DFT results

formula	space group	case	theory	electron affinity [eV]
ZrO2	-	(010) surface slab, thickness: approx. 10 Å	PBE	3.77
GaAlAsSb	R3m	(11-20) surface, 6.3 Å film	HSE06	4.72
diamond-cubic Ge	-	(111) surface, 13.3 Å slab, dangling bonds saturated with H	HSE06	3.88
Ga3PAsSb	P3m1	(11-20) surface, 4.1 Å film	PBE	3.47